Within rev-vdW-DF2+U+SOC, Ta2VO6 [C2/m] is found to have a total magnetic moment per atom of 0.33 Bohr magnetons per atom.

Ti6C3N2 [C2/m] was studied in r2SCAN meta-GGA, where its N(E) within ~0.4 eV of EF equals 0.348 states/eV per atom.

BaRuAs [P4/nmm] was studied in DFT (PBEsol), where its B0 equals 31 GPa.

Mg2Cd2S3Te [R3m] was studied in HSE12, where its calculated bandgap energy equals 1.68 eV.

A (11-20)-oriented surface of VMoC [P3m1] (4.4-Å-thick slab) was studied in HSEsol, where its workfunction equals 3.94 eV.

Within HSE06 hybrid DFT, an Au-for-Cu substitution (next to 4 Cr and 8 Pt) in CrPt4Cu3 [C2/m] (substitution level 1/12) (remark: doubtful: the average over energy may be far from the value at the Fermi level itself, and can even change the other way) is found to have an electron spin polarization in an energy window around EF of 16.44 %.

Within GAM, a (11-20)-oriented surface of KLiRhF6 [P312] (7.8-Å-thick slab) is found to have a highest spin magnetic moment among all atomic sites of 0.677 Bohr magnetons.

Within DD-r²SCANH, Ag substituting for Mg in MgZnSiO4 [Pmc21] (1 in 4) is found to have a calculated HOMO-LUMO gap of 3.197 eV, a cell spin magnetic moment of 1 Bohr magnetons and a highest spin magnetic moment among all atomic sites of 0.515 Bohr magnetons.

Within TASK, a neutral P-on-Se antisite defect in La3PSe2 [Immm] (30-atom simulation cell) is found to have a N(E) within ~0.4 eV of EF of 0.395 states/eV per atom.

Within rVV10, ZrTiI4 [Cm] (remark: without LO-TO splitting) is found to have a highest-frequency Γ mode without LO–TO splitting of 246 cm^-1.

Within DFT (PBEsol), BaNbRhO6 [P312] is found to have a V/N of 15.1 Å^3/atom.

A Ru-for-Ni substitution in IrCoNiAl3 [P3m1] (substitution level 1/6) was studied in DFT (PBEsol), where its N(E) within ~0.4 eV of EF equals 0.487 states/eV per atom, its electron spin polarization in an energy window around EF equals 0.87 % and its highest spin magnetic moment among all atomic sites equals 0.342 Bohr magnetons.